r2SCAN ΔSCF on r2SCAN+rVV10 geometries run on clean Rh(111) surface, O atom (bonded to C and Si, and to Rh of the surface; one of 3 alike) of intact adsorbed Si(OEt)4, adsorption density 1.01 nm⁻² (remark: not checked against measurements; the hole is probably overscreened in this small cell) finished: core-level O 1s binding-energy shift (relative to O bonded to C and Si in gaseous Si(OEt)4, after adding the adsorbate-free surface's work function) = 0.43 eV, final-state (screening) part of the O 1s shift (relative to O bonded to C and Si in gaseous Si(OEt)4, after adding the adsorbate-free surface's work function) = -2.33 eV
RPBE//r2SCAN+rVV10 run on fluorinated m-HfO₂(1̄11) with 18.3 F/nm², reaction Hf* + 4 F* + Hhfac(g) → Hf vacancy + HfF3(hfac)(g) + HF(g) at a top Hf atom (originally bonded to already come out onto the surface, 6.3 Å from its site, and has 6 F), restructured surface, 1.31 nm² supercell (remark: r2SCAN+rVV10 missed its lab check on which materials etch; the surface has many rebuilt forms, and lower ones may exist; the surface is metastable, as it has a lower form) finished: overall reaction energy per atom removed = 1.24 eV
B3LYP-D4/C-PCM with no outer waters run on [GaF(OH)(H₂O)₄]⁺ in aqueous solution, octahedrally coordinated, singlet spin state finished: d(O–H) of the most positively charged hydrogen = 0.972 Å, E_ZPE = 299.8 kJ/mol, coordination number of gallium = 6
RPBE + harmonic transition-state theory on rescaled rev-vdW-DF2 geometries and vibrations run on inward diffusion of O at the Ru(0001) surface, the most weakly bound atom of an adsorbed layer of 5.2 O atoms/nm² (3 per cell), with the others left on the surface, from its most stable site on the surface to that up to 2.15 Å deep (remark: not checked against measurements) finished: lg(k/s⁻¹) at 200 °C = -29.4, lg(k/s⁻¹) at 300 °C = -22.0, lg(k/s⁻¹) at 400 °C = -16.8
HSE06 run on a regular Si-Si bond near the interface of Si4O5N2 on Si(001), 0.1 Å into the amorphous Si4O5N2 from interface 2, total charge 0, reaction: Si-Si + H2 → Si-H + H-Si (remark: one path at one site in one model; not checked against measurements) finished: reaction energy = 1.06 eV
rev-vdW-DF2//r2SCAN+rVV10 run on H-terminated Si(111) (one H per surface Si atom), etch step (*Si)3Si• + SF6(g) → (*Si)3SiF + SF5(g) (the dangling bond taking F from SF6), 1.15 nm² surface cell (remark: r2SCAN+rVV10 missed its lab check on barriers; semilocal DFT tends to lower or remove radicals' barriers) finished: E(TS) − E(adsorbed reactants) = 0.01 eV, barrier height relative to the separated reactants = -0.17 eV, reverse activation barrier with respect to the adsorbed final state = 1.77 eV, largest forward energy span between any two states of the reaction profile, including desorption = 0.28 eV
optB88-vdW//rev-vdW-DF2 run on adsorbed SiF₃N(CH₃)₂ on the Si-terminated (011) facet of IrSi (axes chosen so that b < a < c) (remark: the same calculation in rev-vdW-DF2 missed its lab check) finished: ΔE_ads (negative for stable adsorption) = -1.02 eV, formation energy, gas references CH₄, NH₃, SiH₄, HF and H₂ = -3.80 eV
ωB97M-V//r2SCAN+rVV10 run on phenol adsorbed on β-Si3N4(0001) with 6.0 NH2 and 6.0 NH per nm², molecular adsorbate, areal density 0.67 nm⁻² (remark: not checked against measurements) finished: binding energy to the surface (negative if bound) = -0.75 eV
r2SCAN+rVV10//rev-vdW-DF2 run on WO₂F₂/W(110) (remark: the same calculation in rev-vdW-DF2 missed its lab check on binding energies) finished: harmonic Gibbs free energy of adsorption at 10 Pa and 200 °C = -2.97 eV, harmonic Gibbs free energy of adsorption at 10 Pa and 300 °C = -2.69 eV, harmonic Gibbs free energy of adsorption at 10 Pa and 400 °C = -2.41 eV
r2SCAN on HSE06 geometries run on α-quartz silica, As-on-Si substitution paired with a C-on-Si substitution (AsSi–CSi), charge 0, spin 1/2, about C1 symmetry, nucleus: O with 1 Si at 1.62 Å and 1 As at 1.73 Å, 1.73 Å from the atom with the most spin, the higher in isotropic coupling's size of 2 such (remark: this charge is never the stable one) finished: ¹⁷O NQCC = -7.76 MHz, site spin magnetisation (Voronoi-cell integration) = 0.045 electrons
RPBE on rescaled r2SCAN geometries run on TaN in P-6m2, free-standing 0.43 nm diameter [2-1-10] nanowire, 4 atoms per repeat, as Ta2N2, 300 K, current along the wire (remark: not checked against measurements) finished: ballistic conductance = 1.58 G₀, area-normalized ballistic conductance = 0.820 ×10¹⁵ S/m², ballistic G/A as a fraction of the bulk value = 19.8, electrical conductivity normalized to the bulk value for the same constant relaxation time = 29.8, max(G_up, G_down)/G_total in the ballistic limit = 95 %
PBEsol on r2SCAN geometries run on pentatitanium trisilicide in P6₃/mcm, #193, Cu hopping between interstitial positions (remark: not checked against measurements) finished: diffusion barrier along [001] = 0.20 eV, E_m (3D) = 2.72 eV, formation energy of the highest transition state for Cu migration, referenced to bulk Cu = 1.46 eV